DFT results

Q: What does transition-state theory on rev-vdW-DF2//r2SCAN+rVV10 (no better than guessing on published processes) give for the initial uptake of tetrakis(dimethylamido)hafnium after the inhibitor 2,2,6,6-tetramethyl-3,5-heptanedione (enol) (100 Pa; a layer with a one-molecule gap in each cell wherever it stays) on bare W(110) versus amorphous Si3N4 with 4.3 NH2 and 4.3 NH per nm² (precursor at 10 Pa) (remark: this method missed its lab check on sticking probabilities; first steps on ideal surfaces, not a film's selectivity; one patch of a glass that a learned potential made; the slab has a lower form; this approach missed its lab check on selectivity; uptake on W(110) may be too high)?
A: The log10 of the uptake rate ratio of W(110) to Si3N4 at 150 °C is 3.5, the log10 of the uptake rate ratio of W(110) to Si3N4 at 250 °C is 4.9 and the log10 of the uptake rate ratio of W(110) to Si3N4 at 350 °C is 5.8.